Calculated properties

At the HSE06 level, the (010) facet of monoclinic ordered Cd0.6Hg0.4S0.4Te0.6 (Cm, no. 8) (8.8 Å thick) shows a calculated band gap of 1.9 eV. At the HSE06 level, the (100) surface of Ca2Ir2In (P4/mbm) (10.3 Å film) shows a calculated band gap of 0.0 eV. At the HSE06 level, the (11-20) surface of Y2PTe (R-3m) (4.1 Å film) shows a calculated band gap of 0.0 eV. According to mBEEF, the (100) facet of monoclinic Al8Mo2W (C2/m, no. 12) (13.5 Å thick) has a calculated band gap of 0.0 eV. According to HSE06, hexagonal Al3Ti4 (P63/m, no. 176) has a calculated band gap of 0.0 eV. According to r²SCAN, a (100)-oriented film of AuLaPtSi2 (roughly 11 angstroms thick, using the ordered phase's crystallographic axes, outermost gold atoms replaced by palladium) has a calculated band gap of 0.0 eV. At the BEEF-vdW level, monoclinic Nb4S2Se2Ta (C2/m, no. 12) shows a calculated band gap of 0.0 eV. According to r²SCAN, the (100) facet of orthorhombic Al5AsNP3 (Imm2, no. 44) (7.5 Å thick) has a calculated band gap of 1.4 eV. At the r²SCAN+rVV10 level, triclinic NiPdPt2S8 (P-1, no. 2) shows a calculated band gap of 0.0 eV. At the BEEF-vdW level, orthorhombic MgS2SeZn2 (Imm2, no. 44) shows a calculated band gap of 2.2 eV. According to PBEsol, tetragonal Fe4Ni3Pd2Pt (P4mm, no. 99) has a calculated band gap of 0.0 eV. According to HSE06, the (11-20) facet of rhombohedral N4TiVZr2 (R3m, no. 160) (7.7 Å thick) has a calculated band gap of 0.0 eV. According to r²SCAN, the (100) facet of tetragonal Se4SnY5 (I4/m, no. 87) (4.6 Å thick) has a calculated band gap of 0.0 eV. According to HSE06, the (010) facet of orthorhombic Fe11Si (Cmmm, no. 65) (11.8 Å thick) has a calculated band gap of 0.0 eV. At the HSE06 level, the (11-20) facet of trigonal HgSe2TeZn2 (P3m1, no. 156) (8.4 Å thick) shows a calculated band gap of 2.0 eV. At the HSE06 level, the (010) facet of orthorhombic ordered Hf0.5Zr0.375Ti0.125 (Pmn21, no. 31) (12.6 Å thick) shows a calculated band gap of 0.0 eV. According to PBEsol+SOC, monoclinic Cl3FeK (C2/m, no. 12) (remark: doubtful: the gap is so narrow that the bands may be crossed or inverted) has a calculated band gap of 0.1 eV. At the OFR2 level, Zr4V8W4C5N3 (Fmm2) shows a calculated band gap of 0.0 eV. At the HSE06 level, the (010) facet of monoclinic Fe4MnNi2Pt (Cm, no. 8) (5.4 Å thick) shows a calculated band gap of 0.0 eV. According to MVS, the (110) surface of K2NaIrH6 (Fm-3m) (5.7 Å film) has a calculated band gap of 3.3 eV. At the HSE06 level, a (110)-oriented film of PtTi (thickness: approx. 8 Å) shows a calculated band gap of 0.0 eV. At the vdW-DF-cx level, tetragonal Cd2O4Ti (P4322, no. 95) shows a calculated band gap of 1.9 eV. At the PBEsol level, the (010) facet of monoclinic Ga2Pd6Sc (C2/m, no. 12) (4.5 Å thick) shows a calculated band gap of 0.0 eV. At the HSE06 level, orthorhombic Ir3RhSn2 (Pmn21, no. 31) shows a calculated band gap of 0.0 eV. According to HSE12, tetragonal Ag2Pd5Zr (I4/mmm, no. 139) has a calculated band gap of 0.0 eV. According to HISS, a (0001)-oriented film of In3ScZr3 (roughly 12 angstroms thick, using the ordered phase's crystallographic axes, outermost indium atoms replaced by gallium) has a calculated band gap of 0.0 eV. At the HISS+SOC level, the (010) facet of monoclinic ordered BeHg0.5Zn0.5Se2 (Cm, no. 8) (5.8 Å thick) shows a calculated band gap of 3.1 eV. According to HSE06, monoclinic ordered NaLuSe1.25S0.75 (Cm, no. 8) has a calculated band gap of 2.9 eV. At the HSEsol level, the (10-10) facet of rhombohedral ordered Ba0.5Ca0.5F (R-3m, no. 166) (3.8 Å thick) shows a calculated band gap of 0.0 eV. According to HSE06, rhombohedral AlBaGaO7Sb2 (R3, no. 146) has a calculated band gap of 4.5 eV. At the HSE12s level, a sheet of P2S3 (Pmn21) (2 layers) shows a calculated band gap of 3.5 eV. According to HISS+SOC, the (010) surface of Pb5Se3Te2 (Immm) (6.3 Å film) has a calculated band gap of 1.0 eV.